H-terminated Si(111) (one H per surface Si atom), etch step (*Si)SiH2F + H2O(g) → *SiH + SiH2F(OH)(g) (H2O breaking the last Si-Si back bond), A_cell = 1.15 nm² | HSE06-D3(BJ)//r2SCAN+rVV10 (remark: r2SCAN+rVV10 missed its lab check on barriers) | E(TS) − E(adsorbed reactants): 1.20 eV | transition-state energy relative to the separated reactants: 1.01 eV | E_a,rev (from adsorbed products): 1.90 eV | effective barrier (largest energy rise from an earlier to a later state along the pathway, including desorption): 1.20 eV
hydroxylated monoclinic ZrO2(-111) surface with a bridging OH density of 4.5 nm⁻², reaction O-H* + O-Hf(NEtMe)3* → (O)2Hf(NEtMe)2* + HNEtMe (later ligand exchange; following O-H* + Hf(NEtMe)4 → O-Hf(NEtMe)3* + HNEtMe; the grafted Hf is bonded to two O of the surface), in-plane supercell area 1.33 nm² | HSE06-D3(BJ)//r2SCAN+rVV10 (remark: r2SCAN+rVV10 missed its lab check on barriers) | activation energy barrier (E_a): 1.22 eV | E_a,rev (from adsorbed products): 0.28 eV